| crystal | space group | system | method | remark | result |
|---|---|---|---|---|---|
| CdIn2O6Sn | P-6m2 | - | r2SCAN+rVV10 | - | calculated E_gap 0.00 eV |
| O6Si2Sn | C222 | - | DFT-PBE | - | lowest optical-branch frequency at the BZ center (negative for an imaginary mode) -79.02 cm⁻¹ |
| AsBiSTe2 | R3m | - | DFT (LDA) | doubtful: it includes the strain energy of another functional's geometry | formation energy per atom -0.15 eV atom⁻¹ |
| Cd2OTe | P3m1 | at 2 GPa | DFT (LDA) | - | average DOS within approximately ±0.2 eV of the Fermi level 0.260 states/eV per atom |
| SSe2Sn4Te | Pmmm | - | DFT-PBEsol | - | lowest optical-branch frequency at the BZ center (negative for an imaginary mode) -87.00 cm⁻¹ |
| C2NbSi | P3m1 | (11-20) biaxial strain, ε = +2.4% | DFT-PBE | - | a-axis length 3.266 Å; cell parameter along the c axis 11.28 Å; density 4.710 g/cm3; average nearest-neighbour interatomic distance 1.992 Å; shortest Nb nearest-neighbour distance 2.047 Å; distance from Nb to its farthest first-shell neighbor 2.236 Å |
| K2Ag2SeTe | P4mm | -1% biaxial strain in the (001) plane | PET-OMat-S (machine-learned potential) | without LO-TO splitting | highest-frequency Γ mode without LO–TO splitting 134 cm⁻¹ |
| Pt3Zn5 | Pmm2 | (001) biaxial strain, ε = +0.75% | DFT-PBE | - | cell volume per atom 14.9 Å^3/atom |
| rhombohedral GaLaO3 | R-3c | uniaxial strain ∥ [0001]: +1.5%, transverse dimensions constant | DFT-PBE | doubtful | direction-averaged hole mass m_h (harmonic mean) 1.708 m_0 |
| Fe2CoNi2 | R-3m | -0.75% biaxial strain in the (0001) plane | MACE-MPA-0 (machine-learned potential) | - | E_strain 1.504 meV per atom; half-trace of the in-plane stress tensor (compression negative) -2.874 GPa |
| AsCd2MgP | P3m1 | +1.2% strain applied along the [11-20] axis | DFT-PBEsol | without LO-TO splitting | highest-frequency Γ mode without LO–TO splitting 218 cm⁻¹ |
| ReSe4Sn | P3m1 | 0.5 GPa | rev-vdW-DF2 | - | volumetric change -1.461 % |
| SrSc2Si2 | P4mm | - | PET-OMAD-S+D3(BJ) (machine-learned potential) | - | cell volume per atom 29.5 Å^3/atom |
| BaSrZr2O6 | Amm2 | +1% uniaxial strain along [001] | DFT (LDA) | - | direction-averaged hole mass m_h (harmonic mean) 1.314 m_0 |
| CsSnI2Br | P4/mmm | +2.4% biaxial strain in the (001) plane | DFT-PBE | doubtful | E_strain 6.213 meV per atom |
| CuN2RbTi | P-4m2 | - | DFT-PBEsol | - | direction-averaged hole mass m_h (harmonic mean) 1.391 m_0 |